Computed values

According to DFT (PBE), orthorhombic ordered Hf0.75Zr0.25N (space group Imm2) has a calculated band gap of 0.00 eV.

At the r2SCAN meta-GGA level, tetragonal TaRuNiAl (space group P4mm) shows a density of states within about 0.2 eV of the Fermi level of 0.855 states/eV per atom and a mean Fermi velocity of 3.154 10⁵ m/s.

At the r2SCAN meta-GGA level, tetragonal scandium tantalate (space group I-4m2) (+3% strain along [100], no Poisson relaxation) shows a hole mass (harmonic mean over directions) of 2.311 m_e and a uniaxial stress, positive in tension of 10.67 GPa.

At the DFT-LDA level, monoclinic ordered Mg0.5Zn0.5O (space group Cm) (uniaxial strain ∥ [100]: +1.5%) shows a mean electron mass of 0.25 electron masses.

According to PET-MAD-S 1.6 (machine-learned potential), monoclinic Mg5ZnO6 (space group C2/m) (-1% equibiaxial strain in (001)) has a volume of 9.2 Å³ per atom.

According to DFT (PBEsol), monoclinic RuPdGe2 (space group P21) has a lattice constant a of 4.837 Å, a lattice constant b of 4.867 Å, a lattice constant c of 4.901 Å, a density of 10.16 g/cm³, a mean distance to the nearest neighbour of 2.496 Å and a β of the conventional cell of 91.51 °.

At the DFT (PBE) level, trigonal InTe2 (space group P-3m1) (+1% equibiaxial strain in (001)) shows a calculated band gap of 0.00 eV.

At the AM05 level, BaTiTe3 (space group P63/mmc) shows a density of states within about 0.2 eV of the Fermi level of 0.445 states/eV per atom.

According to PBE+U, monoclinic Cu5CoSbO6 (space group Cc) has a lattice constant a of 5.453 Å, a lattice constant b of 9.450 Å, a lattice constant c of 11.67 Å and a β of the conventional cell of 90.10 °.

According to SCAN, orthorhombic BaSrZr2O6 (space group Amm2) (remark: doubtful: it includes the strain energy of another functional's geometry) has an energy of formation of -3.66 eV per atom.

According to DFT-LDA, monoclinic ordered Ga0.5Al0.5As (space group Cm) (remark: doubtful: it includes the strain energy of another functional's geometry) has an energy relative to the Cm order of -0.464 meV/atom.

According to DFT-LDA, hexagonal silica (space group P6222) (+1.5% strain along [1-100], no Poisson relaxation) (remark: doubtful) has a hole mass (harmonic mean over directions) of 2.457 m_e.